Simulation summary

Al(EtCp)(CH3)2 adsorbed on Al/Co-terminated CoAl(110) | optB88-vdW//rev-vdW-DF2 (remark: the same calculation in rev-vdW-DF2 missed its lab check; some starts fell apart, so it may be short-lived) | adsorption energy (negative if bound) -2.42 eV | formation energy (against Al(s), CH4(g) and H2(g)) 5.58 eV
adsorbed HCHO on Rh(211) | optB88-vdW//rev-vdW-DF2 (remark: the same calculation in rev-vdW-DF2 missed its lab check) | adsorption energy (negative if bound) -1.42 eV | formation energy (against CH4(g), H2O(g) and H2(g)) 0.84 eV
β-Si3N4(0001) surface bearing 6.0 NH2 and 6.0 NH per nm², with adsorbed Mo(C6H6)2, molecular adsorption, coverage 0.67 nm⁻² | r²SCAN+rVV10 (remark: not checked against measurements) | adsorption energy (negative if bound) -0.61 eV
adsorbed HCl on a fluorinated monoclinic HfO2 (-111) surface carrying 18.3 F atoms per nm², molecular adsorption, coverage 0.76 nm⁻² | RPBE-D3//r²SCAN+rVV10 (remark: not checked against measurements; the surface is metastable, as it has a lower form; a bond of the surface opens) | adsorption energy (negative if bound) -0.14 eV
adsorbed Si3H8 on Si-terminated tetragonal WSi2(112) | rev-vdW-DF2 (remark: this method missed its lab check) | adsorption energy (negative if bound) -0.54 eV | formation energy (against SiH4(g) and H2(g)) -0.38 eV
C2H4 adsorbed on Ir(111) precovered with 3.9 I per nm², 1.03 nm² cell | rev-vdW-DF2 (remark: this method missed its lab check on clean surfaces) | adsorption energy (negative if bound) -1.21 eV | change in adsorption energy from the clean surface (positive if weaker) 0.18 eV
HCHO adsorbed on Sc/Si-terminated ScSi(010) (axes c < a < b) | optB88-vdW//rev-vdW-DF2 (remark: the same calculation in rev-vdW-DF2 missed its lab check) | adsorption energy (negative if bound) -2.22 eV | formation energy (against CH4(g), H2O(g) and H2(g)) 0.05 eV
adsorbed H2O on Pt(111) | RPBE//rev-vdW-DF2 (remark: the same calculation in rev-vdW-DF2 missed its lab check) | adsorption energy (negative if bound) 0.01 eV